First-principles data

At the PBEsol (partly with r2SCAN force constants) + T-matrix and Boltzmann transport level, a substitutional sulfur atom (S_C) in diamond (carbon) (q = +1, 1 unpaired spin, without phonon-carrier scattering) (remark: the same calculation in r2SCAN missed its lab check on dopants that give free carriers; leaves out scattering by the defect's spin or reorientation; from a small supercell, whose images affect the defect strongly; the force constants are rough) shows a threshold defect concentration (lowering the lattice thermal conductivity at 300 K by 10%) of 1.1e+18 cm⁻³ and a threshold defect concentration (lowering the lattice thermal conductivity at 300 K by 50%) of 1.7e+19 cm⁻³. According to HSE06 on r2SCAN+rVV10 geometries, the 180° domain wall on (31-40) in wurtzite SiC (an IDB* with a kink every 3½ cells, whose step moves those kinks, at -4% biaxial strain across the polar axis) (remark: not checked against measurements) has a wall energy of 642.7 mJ/m² and a barrier for the whole wall to move one step of 360.8 mJ/m².